First-principles data

Q: What does diffusion Monte Carlo on cohesion (with LDA's fixed nodes) give for Ca4Al6O12S (I-43m)?
A: The cohesive energy by diffusion Monte Carlo is 6.10 eV per atom.

Task: estimate the diffusion Monte Carlo on cohesion (with LDA's fixed nodes) result for oxide argyrodite Li₆O(PO₄)Br.
Answer: cohesive energy by diffusion Monte Carlo 4.54 eV per atom

Q: What does diffusion Monte Carlo on cohesion (with LDA's fixed nodes) give for BaAl₂Sb₂O₇ (R32)?
A: The cohesive energy by diffusion Monte Carlo is 5.42 eV per atom.

Task: estimate the diffusion Monte Carlo on cohesion (with LDA's fixed nodes) result for sodium aluminum telluride (NaAlTe₂) (I4/mcm).
Answer: cohesive energy by diffusion Monte Carlo 3.20 eV per atom

Task: estimate the diffusion Monte Carlo on cohesion (with LDA's fixed nodes) result for fluorite CaF₂.
Answer: cohesive energy by diffusion Monte Carlo 5.45 eV per atom
Measurements on CaF2 (Fm-3m) find a cohesive energy of 1548 kJ/mol.

Q: What does diffusion Monte Carlo on cohesion (with LDA's fixed nodes) give for (C₅H₉N₂)(HF₂) (P2₁/m)?
A: The cohesive energy by diffusion Monte Carlo is 4.28 eV per atom.

Task: estimate the diffusion Monte Carlo on cohesion (with LDA's fixed nodes) result for Be₄Te₃Se (P4̄m2).
Answer: cohesive energy by diffusion Monte Carlo 3.53 eV per atom

Q: What does diffusion Monte Carlo on cohesion (with LDA's fixed nodes) give for SrCa₂MgSi₂O₈ (P3̄)?
A: The cohesive energy by diffusion Monte Carlo is 6.02 eV per atom.

Q: What does diffusion Monte Carlo on cohesion (with LDA's fixed nodes) give for Mg₅TeS₄ (I4/mmm)?
A: The cohesive energy by diffusion Monte Carlo is 3.70 eV per atom.

Task: estimate the diffusion Monte Carlo on cohesion (with LDA's fixed nodes) result for Ca₃Si₂P₄ (P2₁/c).
Answer: cohesive energy by diffusion Monte Carlo 4.10 eV per atom

Q: What does diffusion Monte Carlo on cohesion (with LDA's fixed nodes) give for Cs3SbH2 (Pnma)?
A: The cohesive energy by diffusion Monte Carlo is 2.03 eV per atom.

Q: What does diffusion Monte Carlo on cohesion (with LDA's fixed nodes) give for yttrium aluminum selenide (YAlSe₃) (Ama2)?
A: The cohesive energy by diffusion Monte Carlo is 4.71 eV per atom.